We ran PBEsol on the (100) face of Ni$_2$Pt$_3$Co (space group C2/m, no. 12) (6.5 Å thick film) and found that its total magnetic moment per atom is 0.79 μB per atom. When a (0001) film of CoNi3Cu2 (about 12 Å thick, with Ru for the outermost Ni) is calculated with PBEsol, the total magnetic moment per atom is 0.52 μB per atom. We ran MS1 on Al$_8$Mn$_4$ScHf (space group P4/mmm, no. 123) and found that its total magnetic moment per atom is 0.59 μB per atom. When a (110) film of Cs2NaTiBr6 (about 8 Å thick, with Cl for the outermost Br) is calculated with HSE06, the total magnetic moment per atom is 0.10 μB per atom. When Al$_7$NiCo$_4$Pt$_2$ (space group Pm, no. 6) is calculated with r²SCAN, the total magnetic moment per atom is 0.24 μB per atom. We ran PBEsol on the (110) face of SnFeNbLi (space group F$\bar{4}$3m, no. 216) (8.6 Å thick film) and found that its total magnetic moment per atom is 0.25 μB per atom. When Pd$_4$NiCoFe$_4$Mn$_2$ (space group Pmm2, no. 25) is calculated with r²SCAN (remark: doubtful: it relaxed to a cell whose proportions differ from the given one's by over 8%), the total magnetic moment per atom is 2.06 μB per atom. When the (110) face of VNiO$_4$ (space group C2/c, no. 15) (13.6 Å thick film) is calculated with PBEsol (remark: doubtful: the run may have ended in a false, metastable or unconverged electronic or spin state), the total magnetic moment per atom is 0.21 μB per atom. When the (100) face of CrLi$_2$NaO$_4$ (space group I$\bar{4}$2m, no. 121) (5.0 Å thick film) is calculated with PBEsol, the total magnetic moment per atom is 0.12 μB per atom. When the (001) face of Ni$_6$Ir$_2$Mn (space group P$\bar{1}$, no. 2) (10.8 Å thick film) is calculated with HSE06 (remark: not the ground state), the total magnetic moment per atom is 1.11 μB per atom. We ran r2SCAN+rVV10 on AlAgCo$_2$ (space group P$\bar{6}$m2, no. 187) and found that its total magnetic moment per atom is 0.75 μB per atom. When Ni$_2$AgCuBa$_2$F$_{12}$ (space group C2, no. 5) is calculated with LDA, the total magnetic moment per atom is 0.33 μB per atom.